Computed values

A Zn atom (bonded to 4 O at 1.93 to 1.99 Å) in amorphous In-Ga-Zn-O (In:Ga:Zn = 1:1:4) (defect-free, quenched sample 6) was studied in r²SCAN with semicore states (remark: such values missed their lab check; a learned potential made the glass), where its ⁶⁷Zn quadrupole coupling C_Q (eQV_zz/h) equals 12.1 MHz.

An O atom (bonded to C; one of 2 alike) of intact adsorbed CoCp(CO)2 on bare Ge(100) slab with p(2×2) dimer buckling (coverage 0.78 per nm²) was studied in r²SCAN ΔSCF on r²SCAN+rVV10 geometries (remark: its lab check passed, but had no case like this; less sure, as electrons probably drifted into a level that the hole pulls down), where its O 1s binding energy (referenced to the vacuum level of the adsorbate-free surface, calibrated to one measured line) equals 538.70 eV.

Within LAK on r²SCAN+rVV10 geometries, 2H-WS2 (space group P63/mmc) with Os replacing 4.17% of the W atoms (7.7×10²⁰ cm⁻³) (bulk layered crystal, periodic array of neutral dopants, at the undoped r2SCAN+rVV10 lattice, site symmetry mm2, no spin-orbit coupling) (remark: not checked against measurements; the valence band edge is ill-defined) is found to have an average energy of the resonant Os d level in the conduction band (VBM = 0) of 1.39 eV, a conduction-band Os d-level bottom (VBM set to zero) of 1.11 eV, a top of the Os d states in the conduction band, measured from the valence band maximum of 1.57 eV, an Os d-level filling in the conduction band of 0.0 % and an Os character of the Os d level in the conduction band of 35 %.

CH2C(CH)NH adsorbate on Al/Cu-terminated θ-phase CuAl2(101) was studied in rev-vdW-DF2 (remark: this method missed its lab check; a pose that displaces a surface atom is lower), where its ΔE_form with CH4, NH3 and H2 gases as the energy reference equals 3.35 eV.

A Mo atom (bonded to 2 O and 2 Cl, and to O of the surface) of intact adsorbed MoO2Cl2 on clean hexagonal La2O3(0001) (coverage 0.83 per nm²) was studied in r²SCAN ΔSCF on r²SCAN+rVV10 geometries (remark: its lab check passed, but had no case like this; its calibration, in a metal, may not carry over; a little less sure, as it converged slowly; less sure for a transition metal in a compound), where its Mo 3d5/2 binding energy (referenced to the vacuum level of the adsorbate-free surface, calibrated to one measured line) equals 236.99 eV.

Within LAK with a full core hole on r²SCAN geometries, an O atom (of a hydroxyl; neighbours In at 2.16 Å (which has 6 O), In at 2.23 Å (5 O), In at 2.51 Å (6 O); H at 0.988 Å; 0.99 Å from the defect) at interstitial H (charge +1; as a hydroxyl; nearest metals Ga at 2.6 Å, In at 2.6 Å, In at 2.8 Å, In at 3.0 Å and In at 3.3 Å) in amorphous In-Ga-Zn-O (In:Ga:Zn = 4:1:1) (1 eV broadening, energy scale calibrated to ZnO's measured peak) (remark: such values missed their lab check; a learned potential made the glass; the structure isn't a minimum in HSE06; includes a lasting rearrangement of the glass) is found to have an oxygen K-edge XAS onset (0.25 Mb cross-section threshold) of 533.15 eV, a center of mass of the O K-edge XAS spectrum between 528 and 548 eV of 539.23 eV, an O K-edge NEXAFS peak position (1st of 3) of 534.9 eV, a photon energy of O K-edge absorption peak 2 of 3 of 539.4 eV and an energy of the 3rd of 3 absorption maxima at the oxygen K edge of 546.6 eV.

Within r2SCAN, K on Zn's site in MgZn3Se4 [P-43m] (an ordered alloy) (remark: this charge state isn't settled) is found to have a d_min(K–Se), q = 0 of 2.89 Å, a distance of the K atom from the lattice site, charge 0 of 0.45 Å, a d_min(K–Se), q = -1 of 2.90 Å and a distance of the K atom from the lattice site, charge -1 of 0.37 Å.

A defect pair of substitutional S and substitutional Te (S_Si–Te_Si) in silicon (Si) (charge 0, C3v symmetry, atom: the defect's S, with 3 Si as neighbours) was studied in r2SCAN (remark: a nearby empty level may soften the modes too much), where its single-atom spring constant k_max along the stiffest direction with all other atoms clamped equals 8.63 eV/Å², its on-site IFC (intermediate axis, other atoms fixed) equals 8.47 eV/Å² and its self-force constant along the softest principal axis with the rest of the lattice frozen equals 3.84 eV/Å².

A defect pair of Li on the Mg site and Li on the Mg site (Li_Mg–Li_Mg) in magnesium oxide (MgO) (charge -1, spin 1/2, about C2v symmetry, nucleus: Mg with 6 O at 2.07 to 2.13 Å, 2.13 Å from the atom with the most spin, mean of 2 alike) was studied in HSE06 (remark: HSE06, which gave the structure, may spread the hole too far; the isotropic part lacks core polarization), where its isotropic HFCC of magnesium-25 equals 2.11 MHz and its anisotropic ²⁵Mg hyperfine coupling constant b (A∥ = a + 2b) equals -0.23 MHz.

The band of the Hf-N stretch of NH bonded to C and Hf (mixed with the skeletal bend at CH bonded to two C; bend of NH bonded to C and Hf; the higher in wavenumber of 2 such; one mode per cell) at the reacting site after the step OH* + aniline → NHPh* + H2O on hydroxylated (-111) surface of monoclinic HfO2 with 2.3 terminal OH/nm² and 2.3 bridging OH/nm² (1.3 nm² cell) was studied in rev-vdW-DF2 (remark: not checked against measurements; the product may have lower forms), where its IR intensity per cell with the field normal to the surface equals 0.0 km/mol.

Within PBEsol ΔSCF on r²SCAN+rVV10 geometries, a Cl atom (bonded to Mo, and to Ti of the surface; one of 4 alike) of intact adsorbed MoCl5 on TiSi2(001) (Strukturbericht C54, clean surface) (coverage 0.64 per nm²) (remark: not checked against measurements; the thin slab distorts; the surface is metastable, as it has a lower form; at best metastable, as a reacted form is lower) is found to have a Cl 2p3/2 binding energy shift relative to Cl bonded to H in gas-phase HCl (work function of the adsorbate-free surface added) of -4.91 eV.

the reaction Ni(CH2CHCH2)(Cp)* → Ni(Cp)* + CH2CHCH2* on Ni-terminated δ-Ni2Si(100) (axes b < a < c) precovered with 2.9 N(CH3)2 per nm² (1.05 nm² cell) was studied in RPBE//rev-vdW-DF2 (remark: the surface itself rearranges; the layer rearranges into a higher form than its reference, and a lower one may exist), where its apparent activation barrier, referenced to the gas-phase reactant equals 2.29 eV.

Within HSE06 + transition-state theory with r²SCAN prefactors, O vacancy in amorphous In–Nb–O with a cation ratio In:Nb of 5:1 (mean over sites) (remark: a learned potential made the glass; not checked against measurements; only 5 of 12 sites gave a value; in r2SCAN it would probably ionise first at most sites; a larger cell would probably lower r2SCAN's barrier at most sites) is found to have a log₁₀ Γv (Γv in s⁻¹), minimum-barrier vacancy hop, charge 0, T = 100 °C of -7.3, a log₁₀ Γv (Γv in s⁻¹), minimum-barrier vacancy hop, charge 0, T = 250 °C of -1.4 and a log₁₀ Γv (Γv in s⁻¹), minimum-barrier vacancy hop, charge 0, T = 400 °C of 2.0.

Within HSE06 on r²SCAN geometries, an O atom (bonded to 3 Ga; 2.92 Å from the defect) at an O vacancy (charge 0; the missing O was bonded to 3 Ga; nearest metals Ga at 1.7 Å, Ga at 1.7 Å, Ga at 2.1 Å, Ga at 3.1 Å and Ga at 3.2 Å) in am-Ga2O3 (remark: such values missed their lab check; a learned potential made the glass; the sign means little, as η is near 1) is found to have a C_Q(¹⁷O) of -5.26 MHz.

Within r²SCAN on HSE06 geometries, Sc on Hf's site next to a vacancy of O in HfZrO4 [Pc] (polar orthorhombic phase, Hf and Zr in alternate (001) planes, charge 0, spin 1/2, on the O site with 2 Hf and 1 Zr at a mean 2.11 Å, about C1 symmetry, nucleus: O with 2 Zr at 2.05 to 2.16 Å and 1 Hf at 2.10 Å, 4.84 Å from the atom with the most spin) is found to have a ¹⁷O nuclear quadrupole coupling e²Qq/h of 1.20 MHz and a N↑ − N↓ in the atom's Voronoi cell of 0.040 electrons.

Ir solute in palladium silicide (Pd2Si) [P-62m, hexagonal] (rich limits set by the pure elements or spontaneous vacancies, ignoring other compounds) was studied in PBEsol on r²SCAN geometries (remark: not checked against measurements; this route is in doubt), where its equilibrium Ea for interstitial diffusion from the ground-state site, Pd-rich equals 2.86 eV and its equilibrium Ea for interstitial diffusion from the ground-state site, Si-rich equals 4.01 eV.

Within HSE06 on r²SCAN geometries, a Ga atom (neighbours O at 1.86, 1.91 and 1.96 Å; nearest metal In at 3.08 Å; 1.82 Å from the defect) with the most spin in its sphere at an O vacancy with one H 3.7 Å away (charge 0; as H on metal; the missing O was bonded to 3 Ga; the metals nearest to the vacant site are Ga at 1.8 Å, Ga at 1.9 Å, In at 2.7 Å, Ga at 2.9 Å and Ga at 3.8 Å) in amorphous In-Ga oxide (In:Ga = 1:2) (remark: not checked against measurements; a learned potential made the glass; this method's Ga and In couplings were 30 to 70% too small in two measured radicals; the isotropic part lacks core polarization; this form is never the stable one in HSE06) is found to have a Fermi contact term of the ⁶⁹Ga nucleus of 2678 MHz, a smallest-magnitude ⁶⁹Ga A-tensor principal value of 2612 MHz, an intermediate-magnitude principal value of the ⁶⁹Ga hyperfine tensor of 2613 MHz and a ⁶⁹Ga hyperfine coupling Azz (largest-magnitude principal value) of 2810 MHz.

Within DD-PBE0 on HSE06 geometries, a defect pair of antisite C on the Si sublattice and vanadium on the Si site in 4H-silicon carbide (4H polytype, charge -1, spin 1, on the quasi-cubic site of Si and the quasi-cubic site of Si, about C1 symmetry, nucleus: Si with 4 C at 1.83 to 1.90 Å, 3.11 Å from the atom with the most spin) (remark: the isotropic part lacks core polarization) is found to have a Fermi-contact hyperfine coupling a for silicon-29 of -17.0 MHz and an anisotropic HF interaction constant b for ²⁹Si (defined by A∥ = a + 2b) of -0.88 MHz.

Within rev-vdW-DF2, splitting of Hf(HF)NF2* into HfNF2* + HF* on the mixed hafnium/nitrogen-terminated HfN(100) surface (remark: this method missed its lab check; a reactant or product has no intact minimum) is found to have an energy barrier for the surface reaction from the adsorbed initial state of 0.58 eV.

Within RPBE + transition-state theory with a kT/h prefactor, an O vacancy near the interface of SiO2 on the (0001) and (000-1) faces of 4H-SiC (2.6 Å into the amorphous SiO2 from interface 2, the C face, (000-1), of 4H-SiC against SiO2, total charge 0, reaction: Si-Si + H2 → Si-H + H-Si) (remark: one path at one site in one model; not checked against measurements) is found to have a log10 kf (kf in s⁻¹, ZPE-corrected) at 125 °C of -15.2, a log10 kf (kf in s⁻¹, ZPE-corrected) at 400 °C of -3.5, a base-10 logarithm of the reverse rate constant (s⁻¹) including zero-point energy at 125 °C of -22.3 and a base-10 logarithm of the reverse rate constant (s⁻¹) including zero-point energy at 400 °C of -7.7.

Within r2SCAN, an O atom (bonded to 3 Ga; 2.73 Å from the defect) at an O vacancy holding one H (charge +1; as H on metal; the missing O was bonded to 2 Ga and 1 Zn; nearest metals Ga at 1.7 Å, Zn at 2.0 Å, Ga at 2.5 Å, Ga at 2.8 Å and Ga at 3.2 Å) in amorphous gallium-zinc oxide (5:1 Ga:Zn) (remark: such values missed their lab check; a learned potential made the glass) is found to have a C_Q(¹⁷O) of 5.79 MHz and a η (EFG) of 0.22.

Br-adsorbed Al(100) (θ = 6.3 Br/nm², initially adsorbate-free surface) (1.27 nm² cell) was studied in r²SCAN+rVV10 (remark: a rebuilt layer, which a real surface needn't reach), where its mean Bader charge before modification of surface Al bonded to 1 Br of the added atoms equals 0.00 e, its mean QTAIM (Bader) atomic charge of surface Al in the modified surface, 1 added Br attached equals 0.44 e, its mean Al–Al back-bond length before modification, for back bonds that stay intact, surface Al bonded to 1 of the added Br equals 2.841 Å and its average length of the unbroken Al–Al back bonds after surface modification, for surface Al atoms with 1 added Br attached equals 2.947 Å.

Within LAK on r²SCAN geometries, an O atom (bonded to 1 Ga and 3 Zn at 1.86 to 2.11 Å) in amorphous Ga-Zn oxide (Ga:Zn = 1:2) (defect-free, quenched sample 3) (remark: such values missed their lab check; a learned potential made the glass; the sign means little, as η is near 1) is found to have a C_Q(¹⁷O) of -3.19 MHz.

Within r2SCAN, polar orthorhombic HfO2 with Ti substituting for 6.25% of the cations (clamped to the polar phase's (001) plane at 0% biaxial strain, in its own lowest orientation, one quasi-random Hf30Ti2O64 cell) (remark: not checked against measurements) is found to have a calculated band gap Eg (counting any defect levels) of 3.38 eV.